Calculated properties

1. hexagonal ordered GaTe$_{0.5}$Se$_{0.5}$ (P-6m2): PBE+D3(BJ) bulk modulus K 29 GPa